{"compound": "monoclinic ordered H2Mg0.5Cd0.5O2", "space_group": "C2/m", "method": "SevenNet-l3i5+D3(BJ) (machine-learned potential)", "E_form [eV atom⁻¹]": -1.41}
{"compound": "tetragonal SrTiO2Se", "space_group": "P4mm", "system": "neutral O monovacancy, supercell size: 30 atoms", "method": "PBEsol", "maximum atomic displacement in the host lattice [Å]": 0.344}
{"compound": "monoclinic ordered Hf0.25Zr0.5Ti0.25Se2", "space_group": "P2/m", "system": "atomically thin sheet, layer number N = 1", "method": "LDA", "ionisation energy [eV]": 5.67}
{"compound": "TiO2", "system": "thin film exposing the (001) face, roughly 9 Å in thickness, outermost O sites occupied by Se", "method": "HSE06", "computed lowest direct band-gap energy E_dir [eV]": 2.917}
{"compound": "orthorhombic Pt3ZnO6", "space_group": "Cmmm", "method": "PBEsol", "remark": "doubtful: it includes the strain energy of another functional's geometry", "E_form [eV atom⁻¹]": -0.80}
{"compound": "tetragonal SrZnPF", "space_group": "P4/nmm", "system": "(100) facet, 8.1-Å-thick slab", "method": "PBE0@PBE", "CBM depth below vacuum [eV]": 2.04}
{"compound": "triclinic Al2InB3Sb5As", "space_group": "P1", "method": "r2SCAN", "E_form [eV atom⁻¹]": 0.19}
{"compound": "InGa4Sb5", "space_group": "Cm", "system": "neutral H interstitial, 30-atom cell, from the pure elements", "method": "r2SCAN", "remark": "doubtful: it includes the strain energy of another functional's geometry", "defect formation enthalpy ΔHf [eV]": 1.48}
{"compound": "In5GaTe5Se", "system": "atomically thin sheet", "method": "SevenNet-0 (machine-learned potential)", "E_form [eV atom⁻¹]": -0.37}
{"compound": "trigonal AlScO3", "space_group": "P3m1", "method": "vdW-DF", "remark": "doubtful: it includes the strain energy of another functional's geometry", "E_form [eV atom⁻¹]": -3.34}
{"compound": "SrCaMg2O8", "space_group": "P-1", "method": "MACE-MPA-0 (machine-learned potential)", "G_Hill [GPa]": 38.76, "E_VRH [GPa]": 103.8, "maximum zone-centre phonon frequency ω_max of the modelled cell [cm⁻¹]": 849.7, "mixing enthalpy with respect to P21/c CaMgO4 and P21/c SrMgO4 [meV per atom]": -4.273, "Poisson's ratio (Hill)": 0.340, "longitudinal acoustic velocity (polycrystalline average) [km/s]": 6.745}
{"compound": "cubic LaAu", "space_group": "Pm-3m", "system": "(110) facet, 10.5-Å-thick slab", "method": "RPBE", "vacuum work function [eV]": 2.68}
{"compound": "monoclinic Ag10Cu2Sn3Sb", "space_group": "Pm", "system": "neutral Sb antisite on the Sn site (site 3 of 3), supercell size: 32 atoms", "method": "PBEsol", "density of states within about 0.4 eV of the Fermi energy [states/eV per atom]": 0.242}
{"compound": "tetragonal LaBiAl2O6", "space_group": "I-42m", "system": "(100) facet, 8.1-Å-thick slab", "method": "PBE", "mean nearest-neighbour distance [Å]": 1.979, "separation of the film's two opposite outermost atomic planes [Å]": 7.410, "smallest interatomic separation [Å]": 1.831}
{"compound": "trigonal PtSSe", "space_group": "P-3m1", "system": "atomically thin sheet, N = 4 layers", "method": "revPBE", "remark": "doubtful: the gap is so narrow that the bands may be crossed or inverted", "computed E_gap [eV]": 0.03}
{"compound": "rhombohedral ZrTaC2", "space_group": "R-3m", "system": "(11-20) facet, 9.6-Å-thick slab", "method": "PBE", "density of states within about 0.2 eV of the Fermi energy [states/eV per atom]": 0.376}
{"compound": "rhombohedral InAlO3", "space_group": "R3c", "system": "(11-20) facet, 7.7-Å-thick slab", "method": "vdW-DF-cx", "remark": "doubtful: it includes the strain energy of another functional's geometry", "surface energy [J/m^2]": 1.65}
{"compound": "tetragonal LaCuSb2", "space_group": "P4/nmm", "method": "PBEsol", "density of states within about 0.4 eV of the Fermi energy [states/eV per atom]": 0.291}
{"compound": "trigonal SnSi2Ge3", "space_group": "P3m1", "system": "neutral Ge antisite on the Sn site (site 1 of 2), 48-atom cell, chemical potentials of the pure elements", "method": "PBEsol", "defect formation enthalpy ΔHf [eV]": -0.27}
{"compound": "orthorhombic B3N2As", "space_group": "Imm2", "method": "LDA", "remark": "doubtful: the gap is so narrow that the bands may be crossed or inverted", "computed lowest direct band-gap energy E_dir [eV]": 0.026}
{"compound": "kesterite Cu2ZnSnS4", "system": "substitutional Al impurity at the Sn site, 1 in every 4 substituted", "method": "PBEsol", "remark": "doubtful: it includes the strain energy of another functional's geometry", "energy of substitution [eV]": -1.47}
{"compound": "Ag", "system": "(001) facet, 10.3-Å-thick slab", "lab value": "Ag (Fm-3m): mean surface energy = 1.14 J/m² (crystal-vapour)", "method": "SCC-DFTB (tight binding)", "surface energy [J/m^2]": 1.20}
{"compound": "ordered SbSBr0.5I0.5", "system": "substitutional Se impurity at the I site in a sheet, 25% Se doping", "method": "PBE", "remark": "doubtful", "ionisation energy [eV]": 5.31}
{"compound": "Ni6MnSe8", "space_group": "Fm-3m", "system": "neutral Se vacancy (5-fold site), 30-atom cell", "method": "PBE", "average outward relaxation of the first-neighbor shell around the defect [Å]": 0.187, "maximum atomic displacement in the host lattice [Å]": 0.446}
{"compound": "tetragonal ordered Hf0.2Zr0.4Ti0.4N", "space_group": "I4/mmm", "method": "TPSS", "density of states within about 0.4 eV of the Fermi energy [states/eV per atom]": 0.401}
{"compound": "trigonal Co2Cu", "space_group": "P-3m1", "system": "(10-10) facet, 6.4-Å-thick slab", "method": "MACE-MPA-0 (machine-learned potential)", "surface energy [J/m^2]": 2.20}
{"compound": "FeB-type TiSi", "space_group": "Pnma", "system": "(100) surface, 6.5 Å film", "method": "PBEsol", "remark": "doubtful", "density of states within about 0.2 eV of the Fermi energy [states/eV per atom]": 0.593}
{"compound": "monoclinic ordered NiGe0.5Si0.5", "space_group": "P21/m", "system": "(010) facet, 6.8-Å-thick slab", "method": "PBE", "vacuum work function [eV]": 4.62}
{"compound": "SmOCl", "space_group": "P4/nmm", "system": "neutral O vacancy, 24-atom cell", "method": "PBEsol", "remark": "doubtful", "density of states within about 0.4 eV of the Fermi energy [states/eV per atom]": 2.060, "spin polarisation of the electronic states near the Fermi level [%]": 100}
{"compound": "CoCu3", "space_group": "Cmcm", "system": "Au substituting for Cu (next to 2 Co and 10 Cu), 16.7% Au", "method": "PBEsol", "density of states within about 0.4 eV of the Fermi energy [states/eV per atom]": 0.724, "spin polarisation of the electronic states near the Fermi level [%]": -57.64, "total magnetic moment per cell [μ_B]": 3.285, "highest spin moment of any atom [μ_B]": 1.665}
{"compound": "SnBi2Te4", "system": "substitutional I impurity at the Te site (6-fold site) in a sheet, 25% I doping", "method": "PBEsol", "remark": "doubtful", "vacuum work function [eV]": 4.00}
{"compound": "ThAl2", "space_group": "Fd-3m", "system": "Ge substituting for Al, 1 in 16", "method": "r2SCAN", "unit-cell edge length a [Å]": 8.028, "average distance from the impurity site to the 6 nearest atoms [Å]": 2.887, "relative change in mean atomic volume [%]": -0.278}